First-principles data

crystal & system & method & remark & base-10 logarithm of the reverse rate coefficient in s⁻¹ at 250 °C \\
\hline
bare W(110) & reaction Hf(NMe2)4 → C8H23HfN4* + H* (by C-H scission; Hf(NMe2)4 = tetrakis(dimethylamido)hafnium) at a full inhibitor layer of benzenethiol (bound by PhSH → C6H5* + S* + ½ H2; 2.0 per nm²), 1.48 nm² cell, gas at 10 Pa & transition-state theory on rev-vdW-DF2//r2SCAN+rVV10 & not checked against measurements; a product has no bond to the surface, and might desorb; an unconfirmed saddle; with estimated vibrations & 10.4 \\